compound  symmetry  system  theory  remark  result  measured
Fe2IrPd  P4/mmm  +1.6% biaxial strain in the (001) plane  DFT-PBE  -  volume 14 Å³/atom  -
Mg₃ZnO₄  Pm3̄m  -0.5% uniaxial strain along [110]  rigid-ion Morse (force field)  -  energy relative to the unstrained cell 0.193 meV/atom; uniaxial stress, positive in tension -1.326 GPa  -
SiC  P6₃/mmc  -  PW91  doubtful: it includes the strain energy of another functional's geometry  energy relative to the P63mc structure 814.3 meV/atom  -
NbZr2O6  P-3m1  -  DFT-PBE  -  volume 11 Å³/atom  -
SiGe  R-3m  +1.5% biaxial strain in the (0001) plane, other dimensions held  DFT-PBEsol  -  theoretical band gap 0.3 eV  Si0.5Ge0.5 (alloy, amorphous): optical gap 1.43 eV (film, hydrogenated a-Si,Ge:H, about 50 at.% Ge, magnetron sputtered, Tauc plot)
HfZrSi2O8  I-4m2  -1.2% uniaxial strain along [100]  PET-MAD-S 1.6 (machine-learned potential)  -  volume 11 Å³/atom  -
In₂GaAlO₆  Cm  -  HSE06@PBE  -  theoretical band gap 3.0 eV  -
TaNbSi₂C₄  P3m1  P3m1 order with 10% unlike pairs  DFT (LDA)  doubtful: it includes the strain energy of another functional's geometry  energy relative to the P3m1 order with 40% unlike pairs -90.17 meV/atom  -